Simulation summary

We ran PBEsol on rescaled r2SCAN geometries on a free-standing 1.18 nm diameter [110] nanowire of Os2Al3 [I4/mmm] (35 atoms per repeat, as Al21Os14, 300 K, current along the wire) (remark: not checked against measurements; partly reconstructed from the ideal cut; its moments gain little, and may vanish with more k-points) and found that its ballistic conductance at E − E_F = -0.2 eV is 6.11 G₀, its ballistic conductance at E − E_F = -0.1 eV is 5.41 G₀, its ballistic conductance at E − E_F = +0.1 eV is 5.51 G₀ and its ballistic conductance at E − E_F = +0.2 eV is 5.85 G₀. When a free-standing wire, 2 nm across and running along [110], of tetragonal molybdenum disilicide [I4/mmm] (106 atoms per unit cell, composition Mo36Si70, T = 300 K, transport along the wire axis) is calculated with RPBE on rescaled r2SCAN geometries (remark: not checked against measurements; functionals differ widely on its moments; its moments gain little, and may vanish with more k-points; the k-mesh may miscount a channel), the ballistic conductance at E − E_F = -0.2 eV is 7.97 G₀, the ballistic conductance at E − E_F = -0.1 eV is 8.60 G₀, the ballistic conductance at E − E_F = +0.1 eV is 11.6 G₀ and the ballistic conductance at E − E_F = +0.2 eV is 10.6 G₀. We ran PBEsol on rescaled r2SCAN geometries on a free-standing wire, 1.03 nm across and running along [10-10], of trigonal Al3Pd2 [P-3m1] (38 atoms per unit cell, composition Al22Pd16, T = 300 K, transport along the wire axis) (remark: not checked against measurements) and found that its Sharvin conductance is 2.98 G₀, its ballistic conductance per unit cross-sectional area is 0.281 ×10¹⁵ S/m², its per-area ballistic conductance ratio (G/A)/(G/A)_bulk is 0.492 and its conductivity normalised by its bulk value at the same constant τ is 0.196. We ran RPBE on rescaled r2SCAN geometries on a free-standing 1.29 nm diameter [100] nanowire of Al3Ti [I4/mmm] (D022 structure, 32 atoms per repeat, as Al24Ti8, 300 K, current along the wire) (remark: not checked against measurements) and found that its ballistic conductance at E − E_F = -0.2 eV is 7.09 G₀, its ballistic conductance at E − E_F = -0.1 eV is 6.44 G₀, its ballistic conductance at E − E_F = +0.1 eV is 5.31 G₀ and its ballistic conductance at E − E_F = +0.2 eV is 4.79 G₀. We ran RPBE on rescaled r2SCAN geometries on a free-standing wire, 1.05 nm across and running along [010], of orthorhombic iridium monosilicide [Pnma] (20 atoms per unit cell, composition Ir10Si10, T = 300 K, transport along the wire axis) (remark: not checked against measurements; functionals differ widely on its moments; its moments gain little, and may vanish with more k-points) and found that its Sharvin conductance is 5.38 G₀, its ballistic conductance per unit cross-sectional area is 0.470 ×10¹⁵ S/m², its per-area ballistic conductance ratio (G/A)/(G/A)_bulk is 0.695 and its conductivity normalised by its bulk value at the same constant τ is 0.304. We ran PBEsol on rescaled r2SCAN geometries on a free-standing wire, 0.74 nm across and running along [10-10], of trigonal Al3Ni2 [P-3m1] (22 atoms per unit cell, composition Al14Ni8, T = 300 K, transport along the wire axis) (remark: not checked against measurements; partly reconstructed from the ideal cut; a lower structure may have been missed) and found that its ballistic conductance at E − E_F = -0.2 eV is 2.73 G₀, its ballistic conductance at E − E_F = -0.1 eV is 2.70 G₀, its ballistic conductance at E − E_F = +0.1 eV is 2.41 G₀ and its ballistic conductance at E − E_F = +0.2 eV is 2.97 G₀. When a free-standing wire, 2 nm across and running along [110], of tetragonal tungsten disilicide [I4/mmm] (106 atoms per unit cell, composition W36Si70, T = 300 K, transport along the wire axis) is calculated with RPBE on rescaled r2SCAN geometries (remark: not checked against measurements), the Sharvin conductance is 9.06 G₀, the ballistic conductance per unit cross-sectional area is 0.220 ×10¹⁵ S/m², the per-area ballistic conductance ratio (G/A)/(G/A)_bulk is 1.66 and the conductivity normalised by its bulk value at the same constant τ is 0.459. When a free-standing wire, 0.96 nm across and running along [100], of cubic AlOs [Pm-3m] (16 atoms per unit cell, composition Al8Os8, T = 300 K, transport along the wire axis) is calculated with r²SCAN (remark: not checked against measurements; partly reconstructed from the ideal cut), the ballistic conductance at E − E_F = -0.2 eV is 6.05 G₀, the ballistic conductance at E − E_F = -0.1 eV is 8.61 G₀, the ballistic conductance at E − E_F = +0.1 eV is 10.2 G₀ and the ballistic conductance at E − E_F = +0.2 eV is 7.29 G₀. We ran r²SCAN on a free-standing wire, 1.21 nm across and running along [110], of tetragonal Al3Ru2 [I4/mmm] (37 atoms per unit cell, composition Al22Ru15, T = 300 K, transport along the wire axis) (remark: not checked against measurements; magnetic here, unlike the bulk, perhaps spuriously; functionals differ widely on its moments) and found that its ballistic conductance at E − E_F = -0.2 eV is 4.63 G₀, its ballistic conductance at E − E_F = -0.1 eV is 4.90 G₀, its ballistic conductance at E − E_F = +0.1 eV is 6.12 G₀ and its ballistic conductance at E − E_F = +0.2 eV is 6.08 G₀. We ran PBEsol on rescaled r2SCAN geometries on a free-standing wire, 1.36 nm across and running along [110], of cubic AlSc [Pm-3m] (36 atoms per unit cell, composition Al18Sc18, T = 300 K, transport along the wire axis) (remark: not checked against measurements; functionals differ widely on its moments) and found that its ballistic conductance at E − E_F = -0.2 eV is 3.37 G₀, its ballistic conductance at E − E_F = -0.1 eV is 3.65 G₀, its ballistic conductance at E − E_F = +0.1 eV is 5.04 G₀ and its ballistic conductance at E − E_F = +0.2 eV is 3.91 G₀. When a free-standing wire, 0.82 nm across and running along [10-10], of trigonal ditantalum nitride [P-3m1] (21 atoms per unit cell, composition Ta14N7, T = 300 K, transport along the wire axis) is calculated with RPBE on rescaled r2SCAN geometries (remark: not checked against measurements; another spin state competes), the Sharvin conductance is 1.91 G₀, the ballistic conductance per unit cross-sectional area is 0.276 ×10¹⁵ S/m², the per-area ballistic conductance ratio (G/A)/(G/A)_bulk is 0.404, the conductivity normalised by its bulk value at the same constant τ is 0.0937 and the ratio of majority-spin to total ballistic conductance is 50 %. We ran RPBE on rescaled r2SCAN geometries on a free-standing wire, 1.86 nm across and running along [2-1-10], of hexagonal tungsten carbide [P-6m2] (76 atoms per unit cell, composition W38C38, T = 300 K, transport along the wire axis) (remark: not checked against measurements) and found that its Sharvin conductance is 16.6 G₀, its ballistic conductance per unit cross-sectional area is 0.467 ×10¹⁵ S/m², its per-area ballistic conductance ratio (G/A)/(G/A)_bulk is 1.70, its conductivity normalised by its bulk value at the same constant τ is 1.18 and its ratio of majority-spin to total ballistic conductance is 50 %. We ran PBEsol + non-self-consistent spin-orbit coupling on rescaled r2SCAN geometries on a free-standing wire, 0.43 nm across and running along [001], of orthorhombic palladium monosilicide [Pnma] (6 atoms per unit cell, composition Pd3Si3, T = 300 K, transport along the wire axis) (remark: not checked against measurements; partly reconstructed from the ideal cut) and found that its ballistic conductance at E − E_F = -0.2 eV is 0.0615 G₀, its ballistic conductance at E − E_F = -0.1 eV is 0.0014 G₀, its ballistic conductance at E − E_F = +0.1 eV is 0.0023 G₀ and its ballistic conductance at E − E_F = +0.2 eV is 0.100 G₀. When a free-standing wire, 0.56 nm across and running along [111], of cubic osmium monosilicide [Pm-3m] (10 atoms per unit cell, composition Os5Si5, T = 300 K, transport along the wire axis) is calculated with r²SCAN (remark: not checked against measurements; partly reconstructed from the ideal cut; magnetic here, unlike the bulk, perhaps spuriously; its moments gain little, and may vanish with more k-points), the ballistic conductance at E − E_F = -0.2 eV is 2.82 G₀, the ballistic conductance at E − E_F = -0.1 eV is 2.30 G₀, the ballistic conductance at E − E_F = +0.1 eV is 1.76 G₀ and the ballistic conductance at E − E_F = +0.2 eV is 2.83 G₀. We ran r²SCAN on a free-standing wire, 0.47 nm across and running along [100], of orthorhombic dinickel silicide [Pnma] (8 atoms per unit cell, composition Ni5Si3, T = 300 K, transport along the wire axis) (remark: not checked against measurements; magnetic here, unlike the bulk, perhaps spuriously; functionals differ widely on its moments) and found that its ballistic conductance at E − E_F = -0.2 eV is 2.29 G₀, its ballistic conductance at E − E_F = -0.1 eV is 1.44 G₀, its ballistic conductance at E − E_F = +0.1 eV is 1.81 G₀ and its ballistic conductance at E − E_F = +0.2 eV is 2.21 G₀.